DFT results

r2SCAN meta-GGA predicts that neutral v_Ge in GaGe₂Sb (I-42d, #122) (32-atom cell) has an average outward relaxation of the first-neighbor shell around the defect of 0.080 Å and a largest displacement of a host atom of 0.424 Å.

DFT-LDA gives half-Heusler TiCoAs (F-43m) a V/N of 13.8 Å³ per atom.

MS1 predicts that a (100) slab of barium titanium nickel arsenide BaTiNiAs₂ (I-4m2, #119) (12.0 Å film) has a work function of 3.66 eV.

HSE06+D3(BJ) predicts that In substituting for Sn (next to 4 S and 2 Se) in Nb2Sn3S6Se4 (P1) (1 in 6) (remark: doubtful: it includes the strain energy of another functional's geometry) has a substitutional energy of -0.01 eV.

DFT (PBEsol) predicts that a (100) slab of rubidium silver niobium selenide Rb₂AgNbSe₄ (Fddd, #70) (6.0 Å film) has a γ_surf of 0.87 J m-2.

LDA+SOC gives vanadium replacing Hf in hafnium tantalum boride HfTaB₄ (P6/mmm, #191) (1 in 4) a density of states within about 0.4 eV of the Fermi energy of 0.306 states/eV per atom, a total spin moment m_s of the cell of 0.004 μ_B and a largest single-site spin moment (m_max) of 0.003 μ_B.

r²SCAN+SOC gives a (110) slab of Ta₅Mo intermetallic (P4/mmm, #123) (6.9 Å film) (remark: doubtful: it includes the strain energy of another functional's geometry) a γ_surf of 2.71 J m-2.

DFT (PBEsol) predicts that a (10-10) slab of Au₃Cu₃Ga intermetallic (P6₃/m, #176) (12.5 Å film) has a work function of 4.85 eV.